formula	symmetry	functional	cell volume per atom [A^3/atom]
AlBiNb$_{6}$	Pm$\bar{3}$, #200	PBEsol	17.9
GeTi	F$\bar{4}$3m, #216	SevenNet-l3i5 (machine-learned potential)	25.8